Simulation summary

reaction Mo(N(CH3)2)4(g) + 6 SiH2Cl2(g) → MoSi2(s) + 4 SiHCl3(g) + 4 CH3NCH2(g) + 6 H2(g); rev-vdW-DF2 (remark: this method missed its lab check, putting depositions too far uphill); reaction energy (electronic) 1.28 eV; reaction free energy ΔG(T = 200 °C, p$_i$ = 1 bar for each gas) -3.68 eV; reaction free energy ΔG(T = 300 °C, p$_i$ = 1 bar for each gas) -4.54 eV; reaction free energy ΔG(T = 400 °C, p$_i$ = 1 bar for each gas) -5.42 eV
amorphous phase of In-Ga-Zn-O with 10:1:1 cation stoichiometry, O atom (bonded to 4 In; 2.99 Å from the defect) at an O vacancy holding two H (charge 0; as two H on metals; the missing O was bonded to 3 In and 1 Zn; nearest metals In at 2.1 Å, In at 2.2 Å, Zn at 2.3 Å, In at 3.1 Å and In at 3.2 Å); LAK on r²SCAN geometries (remark: such values missed their lab check; a learned potential made the glass); NQCC C_Q for ¹⁷O -2.58 MHz
fluorinated In$_2$O$_3$(111) surface of the bixbyite phase at a F coverage of 3.4 nm⁻², reaction In* + 3 F* + Zn(C2H5)2(g) → In vacancy + InF2(C2H5)(g) + ZnF(C2H5)(g) at a top In atom (originally bonded to 3 O and 3 F), in-plane supercell area: 1.78 nm2; RPBE//r²SCAN+rVV10 (remark: r2SCAN+rVV10 missed its lab check on which materials etch); overall reaction energy per removed atom 3.04 eV
amorphous SiO$_2$ surface bearing 4.1 OH groups per nm², reaction C2H3O2* + NH3 → AcOH + NH2* at a full inhibitor layer of acetic acid (bound by AcOH + OH* → C2H3O2* + H2O; 3.4 per nm²), 1.45 nm² periodic slab model; r²SCAN+rVV10 (remark: this method missed its lab check on layers' densities and losses; a higher saddle may lie on the way; one patch of a glass that a learned potential made; the slab has a lower form); activation barrier from the adsorbed state 0.77 eV; energy of the transition state with respect to the separated reactants 0.24 eV
gaseous SrCl, name: strontium monochloride; B2GP-PLYP-D3(BJ)//ωB97X-D3(BJ) (remark: not checked against measurements); ionization energy without geometry relaxation 5.66 eV; adiabatic IE 5.61 eV; electron affinity at the fixed neutral geometry 1.06 eV; adiabatic electron affinity (AEA) 1.11 eV; VDE (anion) 1.13 eV
hydroxylated m-ZrO$_2$($\bar{1}$11), bridging OH coverage 4.5 nm⁻², reaction MoCl5 → MoCl4* + Cl* at a full inhibitor layer of aniline (bound by aniline + OH* → C6H6N* + H2O; 2.3 per nm²), 1.33 nm² periodic slab model; HSE06-D3(BJ)//r²SCAN+rVV10 (remark: not checked against measurements; an unconfirmed saddle; other bonds change too); energy of the transition state with respect to the separated reactants -2.25 eV; activation barrier from the adsorbed state 0.43 eV; inhibitor-induced shift in transition-state energy (inhibited minus uninhibited surface, each at its best site) 1.17 eV
Pca21-phase HfO$_2$ doped with 3.12% Al and 3.12% Sc (cation-site basis) and containing 1.56% compensating O vacancies (O-site basis), stress-free, one SQS (Hf$_{30}$AlScO$_{63}$), homogeneous switching, polar layers become spacers and spacers become polar; r²SCAN (remark: not checked against measurements; another path to the same state is lower); ferroelectric switching energy barrier 62.4 meV per formula unit
slab model of the tetragonal Hf$_{0.5}$Zr$_{0.5}$O$_2$ (100) surface (P42/nmc, free-standing, 8 cation layers), clean slab, Hf and Zr on alternating planes, indexed to a 3.6 × 3.6 × 5.2 Å bulk cell; r²SCAN+rVV10 (remark: not checked against measurements; the film left that phase as it relaxed, and what it became depends on the search); excess normal force per unit width per face along the 5.18 Å cell edge (positive in tension) -7.04 N/m; half the slab's total excess 2D stress perpendicular to the 5.18 Å lattice vector (tensile positive) 9.75 N/m; excess shear stress per face along the 5.18 Å cell edge (absolute value) 0.07 N/m
monoclinic P21/c HfO$_2$ with 12.5% cation-site Al doping and 3.12% of O sites vacant for charge compensation, zero stress, one Hf$_{28}$Al$_4$O$_{62}$ special quasirandom structure (SQS); LDA (remark: not checked against measurements; a more distorted form of the stress-free polar phase is lower); energy difference from the polar Pca2_1 phase, E − E(Pca2_1) -59.8 meV per formula unit
amorphous phase of In-Ga-Zn-O with 4:2:3 cation stoichiometry, In atom (bonded to 5 O; 3.49 Å from the defect) at an O vacancy holding one H (charge +1; as H on metal; the missing O was bonded to 3 In and 1 Zn; nearest metals In at 2.1 Å, In at 2.3 Å, Zn at 2.4 Å, In at 2.7 Å and Zn at 3.1 Å); r²SCAN (remark: not checked against measurements; a learned potential made the glass; without the cell's charged background, about 0.2 eV higher per unit of positive charge; with the core hole its sign may differ); initial-state In 1s binding energy relative to the average for indium in the defect-free film 0.14 eV; In 1s binding energy shift in the initial-state approximation, relative to the same atom without the defect 0.04 eV
clean (110) surface of tungsten, reaction EtOH → C2H5O* + H* (by C-H scission; EtOH = ethanol), 1.13 nm² periodic slab model; r²SCAN+rVV10 (remark: not checked against measurements); ΔE$_r$ for forming the adsorbed products from the non-interacting reactants, with the surface annealed -1.90 eV
InGaZnO$_4$ in the amorphous phase, Zn atom (bonded to 5 O; 3.68 Å from the defect) at an O vacancy (charge +2; the missing O was bonded to 2 In and 2 Ga; nearest metals Ga at 2.2 Å, In at 2.3 Å, Ga at 2.3 Å, In at 2.7 Å and Zn at 3.0 Å); r²SCAN (remark: such values missed their lab check; a learned potential made the glass; includes a lasting rearrangement of the glass); electric quadrupole interaction constant C_Q(⁶⁷Zn) 21.3 MHz; electric field gradient asymmetry parameter 0.25